HSE gives AgZn₂AlSe₄ (space group #82) a computed E_gap of 2.14 eV.
the study of a defect (r2SCAN+rVV10, against HSE06's band edges) gives interstitial Na (Naᵢ) in ordered MgTe₀.₅Se₀.₅ (space group #160) a defect formation energy at mid-gap under the most favorable growth conditions of 0.18 eV and an energy to form the interstitial from its elemental reservoir at a mid-gap Fermi level of -0.51 eV.
the study of a defect (r2SCAN+rVV10, against HSE06's band edges) gives interstitial Ag (Agᵢ) in Rb₂US₄ (space group #139) a defect formation energy at mid-gap under the most favorable growth conditions of 0.33 eV and an energy to form the interstitial from its elemental reservoir at a mid-gap Fermi level of 0.10 eV.
RPBE predicts that a (601̄) slab of TlAs (space group #12) has an E_surf of 0.03 J m⁻².